Simulation summary

crystal  symmetry  theory  remark  ⟨d⟩ from the Na site to its 6 NNs [Å]
Na3Ag2AuCl6  C2/m  GGA-PBEsol  -  2.778
NaLa2RuO6  C2/m  HSE  not the ground state  2.274
Na5H3F2  C2/m  r²SCAN  -  2.350
Gd3RbNa2S6  C2/m  GGA-PBEsol  -  3.047